Simulation summary

DD-PBE0 on HSE06 geometries predicts that the Y_Hf-Li_i associate in monoclinic hafnium(IV) oxide (P21/c, no. 14) (spin-1/2 center with charge +1 and roughly C1 symmetry) (remark: a lower, rearranged state exists) has a total spin population on the Hf atoms of -0.03 electrons, a total spin population on the Li atoms of 0.00 electrons, a total spin population on the O atoms of 1.04 electrons and a total spin population on the Y atoms of 0.00 electrons.